Calculated properties

Formula  Symmetry  Case  Functional  Remark  Result
Zn2AgPd8  C2/m, No. 12  neutral silver-on-palladium antisite defect (site 1 of 4), pure-element reservoirs, 33-atom supercell  PET-MAD-S 1.6 (machine-learned potential)  -  E_form 0.20 eV
Ga4NiCa  Pmma, No. 51  neutral gallium vacancy (next to 2 Ni), 24-atom simulation cell  HSE06  -  density of electronic states g(E) within roughly 0.4 eV on either side of the Fermi level 0.219 states/eV per atom
Zn2MgO3(010)  Cc, No. 9  4.8-Å-thick slab  PBEsol  -  surface energy σ 1.24 J m⁻²
KGeTaS5  P-1, No. 2  -  r²SCAN  -  unit-cell edge length a 7.012 Å; b-axis length 7.073 Å; length of lattice vector c 9.030 Å
ordered In0.25Al0.75P0.75Sb0.25  Pm, No. 6  -  PBEsol  -  B_0 70 GPa
AlCdSbS(11-20)  R3m, No. 160  4.3-Å-thick slab  PBEsol+D3(BJ)  -  VBM depth below vacuum 5.46 eV
IrCoGe2  Fm-3m  (110) surface, 6.3 Å film  PBEsol  -  surface energy σ 0.83 J m⁻²
MnMgSi(100)  P4/nmm, No. 129  7.6-Å-thick slab  PBEsol+DMFT  -  theoretical bandgap 0.00 eV
FeNa4O3  Cc, No. 9  neutral sodium vacancy (site 1 of 4), 32-atom simulation cell  HSE06  doubtful: the run may have ended in a false, metastable or unconverged electronic or spin state  theoretical width of the largest electronic gap close to E_F 0.728 eV; theoretical energy gap between occupied and unoccupied states 0.343 eV; M_tot per cell 15 μ_B
ordered NbTe0.75Se0.25S  Pm, No. 6  -  rVV10  -  theoretical bandgap 0.00 eV
ordered LiIn0.5Ga0.5S2  I-4, No. 82  -  SevenNet-0 (machine-learned potential)  -  B_0 34 GPa
Ga2VZr6  P-62m, No. 189  -  HSE06  -  density of electronic states g(E) within roughly 0.2 eV on either side of the Fermi level 0.657 states/eV per atom
ordered PdIn0.75Al0.25(110)  P4/mmm, No. 123  8.9-Å-thick slab  PBEsol  -  surface energy σ 1.04 J m⁻²
D024 Pt3Ti  -  substitutional tungsten on the titanium site (site 1 of 2), 1/8 substitution  WC  doubtful: it includes the strain energy of another functional's geometry  ΔE_sub 2.74 eV
ScCaB4(11-20)  P6/mmm, No. 191  4.8-Å-thick slab  HSE06  -  theoretical bandgap 0.00 eV
ZnCu4Sr2Si3  P-4m2, No. 115  neutral strontium interstitial, pure-element reservoirs, 30-atom supercell  r²SCAN  -  E_form 4.21 eV
ordered Ga2.5Al0.5NP2  Cm, No. 8  -  HSE06  -  theoretical width of the largest electronic gap close to E_F 1.110 eV; theoretical energy gap between occupied and unoccupied states 1.110 eV
PdPtNi4B2  Amm2  -  AM05  doubtful: it includes the strain energy of another functional's geometry  energy of mixing ΔE_mix (reference states: PtNi2B and PdNi2B, both in space group Cmcm) -0.955 meV per atom
NiHfSi2  P4/nmm, No. 129  substitutional silver on the nickel site, 1/8 substitution  r2SCAN+rVV10  doubtful: it includes the strain energy of another functional's geometry  ΔE_sub 2.22 eV
wurtzite AlN  P6_3mc, No. 186  substitutional iridium on the aluminum site, 1/24 substitution  r2SCAN-L  doubtful: differences from other cells or methods may come from unequal k-meshes, smearings or other settings  maximum spin magnetic moment on a single atom 1.144 μ_B
Zn2Pt3  -  slab cut parallel to the (0001) plane, ~11 Å slab cut parallel to {111} of the cubic parent structure, with Ir occupying the outermost Pt sites  r²SCAN  -  density of electronic states g(E) within roughly 0.2 eV on either side of the Fermi level 0.772 states/eV per atom
W2HfC2  R-3m, No. 166  neutral tungsten-on-hafnium antisite defect, 35-atom simulation cell  MS2  -  density of electronic states g(E) within roughly 0.4 eV on either side of the Fermi level 0.432 states/eV per atom
Pd  Fm-3m, No. 225  substitutional niobium dopant, 1/27 substitution  r²SCAN  -  unit-cell edge length a 3.911 Å; average bond length at the dopant site (12 nearest neighbors) 2.734 Å; volumetric strain based on volume per atom 0.396 %
Ti2FeO5  P-1, No. 2  -  HSE06  -  theoretical energy gap between occupied and unoccupied states 1.674 eV; maximum spin magnetic moment on a single atom 3.603 μ_B